{"compound": "ordered Mg₀.₇₅Zn₀.₂₅O (11-20) surface", "space_group": "R-3m, no. 166", "system": "d_slab = 4.5 Å", "method": "PBE", "electron affinity [eV]": 3.70}
{"compound": "beta-hafnium nitride chloride", "system": "free-standing 2D crystal, 1L nanosheet", "method": "vdW-DF-C09", "electron affinity [eV]": 4.52}
{"compound": "GeSSe", "system": "free-standing 2D crystal", "method": "RPBE", "remark": "doubtful", "electron affinity [eV]": 5.68}
{"compound": "Mg₂CaSb₂ (0001) surface", "space_group": "P-3m1, no. 164", "system": "d_slab = 22.4 Å", "method": "PBE", "electron affinity [eV]": 2.42}
{"compound": "cadmium telluride", "system": "slab model of the (110) surface, ~12 Å thick", "method": "r²SCAN", "electron affinity [eV]": 3.91}
{"compound": "GaCsS₂-mC16 (0 0 1) surface", "system": "d_slab = 13.8 Å", "method": "HSE06@PBE", "electron affinity [eV]": 2.32}
{"compound": "lithium metatitanate (0 1 0) surface", "space_group": "C2/c, no. 15", "system": "d_slab = 4.3 Å", "method": "PBEsol", "electron affinity [eV]": 3.85}
{"compound": "antimony tritelluride", "space_group": "R-3m, no. 166", "system": "free-standing 2D crystal, 1L nanosheet", "method": "LAK", "electron affinity [eV]": 3.86}
{"compound": "LaSi₂NbO₈ (1 0 0) surface", "space_group": "I-4m2, no. 119", "system": "d_slab = 10.4 Å", "method": "PBEsol", "electron affinity [eV]": 4.57}
{"compound": "rock-salt lithium chloride (0 0 1) surface", "space_group": "Fm-3m, no. 225", "system": "d_slab = 10.2 Å", "method": "PBEsol", "electron affinity [eV]": 1.16}
{"compound": "ordered In₀.₅Ga₀.₅As (11-20) surface", "space_group": "P3m1, no. 156", "system": "d_slab = 10.5 Å", "method": "HSE03", "electron affinity [eV]": 3.99}
{"compound": "WHfO₄ (0 0 1) surface", "space_group": "P2₁/c, no. 14", "system": "d_slab = 10.2 Å", "method": "LDA", "electron affinity [eV]": 4.17}
{"compound": "zinc-blende Si₀.₅Ge₀.₅ (1 1 0) surface", "system": "9.9 Å film with H-terminated surfaces", "method": "PBEsol", "electron affinity [eV]": 3.47}
{"compound": "CdI2-type tin(IV) selenide", "system": "free-standing 2D crystal, 3-layer slab", "method": "LDA", "electron affinity [eV]": 5.58, "lab value": "SnSe2 (P-3m1): electron affinity = 5.18 eV (n-type)"}
{"compound": "antimony oxybromide", "system": "free-standing 2D crystal", "method": "PBE0@PBE", "electron affinity [eV]": 4.40}
{"compound": "AlBN2", "system": "sheet", "method": "PBEsol", "electron affinity [eV]": 1.98}